PBE gives copper-site palladium in cubic cuprous oxide (Cu2O) (Pn-3m, no. 224) (1 in every 32 substituted) a unit-cell parameter a of 4.307 Å, a mean dopant-site bond length (CN = 2) of 2.056 Å and a relative change in mean atomic volume of 0.486 %.
LDA predicts that molybdenum-site titanium (site 1 of 2) in delta-molybdenum mononitride (P6_3mc, no. 186) (1 in every 16 substituted) has a unit-cell parameter a of 5.646 Å, a unit cell dimension c of 5.579 Å, a mean dopant-site bond length (CN = 6) of 2.129 Å and a relative change in mean atomic volume of -0.450 %.